Simulation summary

Crystal & Space group & Case & Theory & Remark & Isotropic part of the ²⁹Si hyperfine tensor [MHz] & Silicon-29 dipolar hyperfine coupling constant (A∥ − A$_{iso}$)/2 [MHz] \\
\hline
diamond cubic Si & Fd-3m & B on Si's site next to interstitial Fe, charge 0, spin 3/2, about C3v symmetry, nucleus: Si with 1 B at 2.13 Å, 3 Si at 2.37 to 2.47 Å and 1 Fe at 2.56 Å, 2.56 Å from the atom with the most spin, mean of 3 alike & HSE06 hybrid DFT & the isotropic part lacks core polarization & -3.30 & -1.17 \\
4H-SiC & - & Cr dopant on a Si site, 4H polytype, charge -1, spin 3/2, on the quasi-cubic site of Si, about Cs symmetry, nucleus: Si with 4 C at 1.86 to 1.91 Å, 3.13 Å from the atom with the most spin & PBEsol on HSE06 geometries & the isotropic part lacks core polarization & -13.4 & -0.75 \\
sinoite (Si$_2$N$_2$O) & - & Cu dopant on a Si site, charge -1, spin 1, about C1 symmetry, nucleus: Si with 1 O at 1.64 Å and 3 N at 1.69 to 1.74 Å, 3.08 Å from the atom with the most spin & HSE06 hybrid DFT & the isotropic part lacks core polarization & -2.81 & -0.95 \\
beta-Si$_3$N$_4$ & - & O–O complex (O$_{N}$–O$_{i}$), charge 0, spin 1/2, on the N site with 3 Si at a mean 1.73 Å, about Cs symmetry, nucleus: Si with 4 N at 1.71 to 1.77 Å, 2.92 Å from the atom with the most spin, mean of 2 alike & r2SCAN on HSE06 geometries & the isotropic part lacks core polarization & 9.34 & -0.84 \\
alpha-quartz SiO$_2$ & - & Cr dopant on a Si site, charge -1, spin 3/2, about C2 symmetry, nucleus: Si with 4 O at 1.57 to 1.63 Å, 3.2 Å from the atom with the most spin, mean of 2 alike & HSE06 hybrid DFT & the isotropic part lacks core polarization & -8.61 & -0.74 \\